MgO4V2 (space group R3m), aluminum replacing magnesium (4-fold site), 1 in 4 by mBEEF => density of electronic states g(E) within roughly 0.4 eV on either side of the Fermi level 0.502 states/eV per atom, spin polarisation near the Fermi level 60.81 %, total spin magnetic moment of the cell 15.35 Bohr magnetons, highest spin moment of any atom 2.155 Bohr magnetons
Co3MoW2 (space group Pmm2) by PBEsol => density of electronic states g(E) within roughly 0.2 eV on either side of the Fermi level 1.129 states/eV per atom, isotropic shear modulus μ (Hill approximation) 91.98 GPa, VRH Young's modulus 249.6 GPa, Hill-averaged Poisson ratio 0.357, longitudinal wave velocity of the polycrystalline aggregate 5.468 km s⁻¹, speed of sound (shear waves, polycrystal) 2.580 km s⁻¹
cesium lithium molybdate (CsLiMoO4) (space group P6_3) by r²SCAN => E_f -2.32 eV/atom
ordered TiVGe0.5Si0.5 (space group P4mm), neutral germanium-on-titanium antisite (next to 4 Ge and 1 Si), 24-atom cell by optB88-vdW => density of electronic states g(E) within roughly 0.4 eV on either side of the Fermi level 0.691 states/eV per atom